{"compound": "orthorhombic As₂Se₂S", "space_group": "Pnma", "system": "(101) face", "method": "r2SCAN+rVV10", "surface energy [J m-2]": 0.25}
{"compound": "tetragonal LaRbSe₄", "space_group": "P4/nbm", "system": "(110) face", "method": "r2SCAN+rVV10", "surface energy [J m-2]": 0.43}
{"compound": "tetragonal BiCuOSe (bismuth copper oxyselenide)", "space_group": "P4/nmm", "system": "(102) face", "method": "r2SCAN+rVV10", "surface energy [J m-2]": 0.66}
{"compound": "monoclinic Zn₉Ni₃Sm", "space_group": "C2/m", "system": "(041) face, NSP calculation", "method": "r2SCAN meta-GGA", "surface energy [J m-2]": 1.45}
{"compound": "monoclinic Al₁₆Fe₃Y₄", "space_group": "Pm", "system": "(012) face", "method": "r2SCAN meta-GGA", "surface energy [J m-2]": 1.35}
{"compound": "L12 InLa₃", "system": "(221) face", "method": "r2SCAN meta-GGA", "surface energy [J m-2]": 0.87}
{"compound": "orthorhombic ZnZr₃O", "space_group": "Cmcm", "system": "(150) face", "method": "r2SCAN meta-GGA", "surface energy [J m-2]": 1.77}
{"compound": "cubic YbO (ytterbium monoxide)", "space_group": "Fm-3m", "system": "(111) face", "method": "r2SCAN+rVV10", "surface energy [J m-2]": 2.18}